[DFT-LDA] anatase TiO2 supercell of 8 formula units with 2 Y and 1 Mo substituting for Ti, most stable configuration found, fully relaxed cell, P1 symmetry, ideal anatase axes with a ≤ b (remark: not checked against measurements; the anatase cell is partly reconstructed; includes local shifts around the defects): mean polar displacement Δ_Ti along a = 0.001 Å, b component of the average Ti polar displacement = 0.147 Å, avg. Ti polar shift ∥ c = 0.013 Å
[r²SCAN+rVV10] rutile TiO2 with 4 Ti replaced by Al and 2 oxygen vacancies in a supercell of 12 formula units, one quasi-random cell, stress-free, space group Pm, the ideal rutile cell's axes a ≤ b (remark: not checked against measurements; undoped rutile TiO2 comes out much too soft; includes local shifts around the defects): mean polar displacement Δ_Ti along a = 0.020 Å, b component of the average Ti polar displacement = 0.020 Å, avg. Ti polar shift ∥ c = 0.043 Å, ionic polarisation (point-charge model, formal valences) = 4.4 μC cm⁻²
[r²SCAN+rVV10] Ruddlesden-Popper Ba3Ti2O7, (001) film at 0% biaxial strain, space group Fmm2, the ideal Ruddlesden-Popper cell's axes a ≤ b (remark: not checked against measurements; functionals disagree on how polar it is): mean polar displacement Δ_Ti along a = 0.089 Å, b component of the average Ti polar displacement = 0.089 Å, avg. Ti polar shift ∥ c = 0.000 Å
[GGA-PBEsol] anatase TiO2 with 1 Sr for Ti and 1 O vacancy in 12 formula units, lowest arrangement found, stress-free, space group P1, the ideal anatase cell's axes a ≤ b (remark: not checked against measurements; the anatase cell is partly reconstructed; includes local shifts around the defects): mean polar displacement Δ_Ti along a = 0.045 Å, b component of the average Ti polar displacement = 0.003 Å, avg. Ti polar shift ∥ c = 0.038 Å, ionic polarisation (point-charge model, formal valences) = 12.1 μC cm⁻²
[r²SCAN+rVV10] 4-formula-unit SrTiO3 perovskite supercell with 1 Hf substituted for Ti, (111) film biaxially strained by -2%, P1 structure, pseudo-cubic cell with a ≤ b ≤ c (remark: not checked against measurements; for one orientation of the dopants; omits the quantum motion that keeps real SrTiO3 non-polar; includes local shifts around the defects): mean polar displacement Δ_Ti along a = 0.010 Å, b component of the average Ti polar displacement = 0.003 Å, avg. Ti polar shift ∥ c = 0.055 Å
[DFT-LDA] perovskite PbTiO3, stress-free, space group P4mm, pseudocubic axes a ≤ b ≤ c (remark: not checked against measurements; functionals give different forms of the perovskite cell): mean polar displacement Δ_Ti along a = 0.000 Å, b component of the average Ti polar displacement = 0.000 Å, avg. Ti polar shift ∥ c = 0.276 Å
[r²SCAN+rVV10] anatase TiO2 supercell of 8 formula units with 1 In and 1 P substituting for Ti, most stable configuration found, fully relaxed cell, Cm symmetry, parent anatase axes a ≤ b (remark: not checked against measurements; includes local shifts around the defects): mean polar displacement Δ_Ti along a = 0.000 Å, b component of the average Ti polar displacement = 0.027 Å, avg. Ti polar shift ∥ c = 0.024 Å
[DFT-LDA] (Bi, Ta) co-doped rutile TiO2 with 1 Bi and 1 Ta on Ti sites in 8 formula units, most stable configuration found, cell and ions fully relaxed, Cm symmetry, ideal rutile axes (a ≤ b) (remark: not checked against measurements; undoped rutile TiO2 comes out much too soft; includes local shifts around the defects): mean polar displacement Δ_Ti along a = 0.086 Å, b component of the average Ti polar displacement = 0.086 Å, avg. Ti polar shift ∥ c = 0.042 Å
[GGA-PBEsol] rutile-phase TiO2 containing 2 Ga in place of Ti and 1 vacant O site per 8 formula units, (001) film, +2% biaxial misfit strain, most stable of the configurations tested, P1 phase, ideal rutile frame with a ≤ b (remark: not checked against measurements; undoped rutile TiO2 comes out much too soft; includes local shifts around the defects): mean polar displacement Δ_Ti along a = 0.074 Å, b component of the average Ti polar displacement = 0.025 Å, avg. Ti polar shift ∥ c = 0.078 Å
[GGA-PBEsol] anatase TiO2 with 2 Er for Ti and 1 O vacancy in 16 formula units, lowest arrangement found, stress-free, space group P1, the ideal anatase cell's axes a ≤ b (remark: not checked against measurements; the anatase cell is probably only metastable; functionals disagree on whether it's polar; includes local shifts around the defects): mean polar displacement Δ_Ti along a = 0.008 Å, b component of the average Ti polar displacement = 0.016 Å, avg. Ti polar shift ∥ c = 0.008 Å
[r²SCAN+rVV10] Te-doped rutile TiO2 (3 Te replacing Ti in 8 formula units), single SQS, zero stress, space group C2, ideal rutile axes with a ≤ b (remark: not checked against measurements; undoped rutile TiO2 comes out much too soft; includes local shifts around the defects): mean polar displacement Δ_Ti along a = 0.170 Å, b component of the average Ti polar displacement = 0.170 Å, avg. Ti polar shift ∥ c = 0.000 Å
[DFT-LDA] rutile-phase TiO2 containing 2 La in place of Ti and 1 vacant O site per 8 formula units, coherent epitaxial (101) film on SnO2, most stable of the arrangements tested, P1 structure, in the ideal rutile frame (remark: not checked against measurements; the rutile cell is probably only metastable; the rutile cell is partly reconstructed; for one orientation of the dopants; undoped rutile TiO2 comes out much too soft; includes local shifts around the defects): mean polar displacement Δ_Ti along a = 0.014 Å, b component of the average Ti polar displacement = 0.011 Å, avg. Ti polar shift ∥ c = 0.061 Å, ionic polarisation (point-charge model, formal valences) = 11.5 μC cm⁻²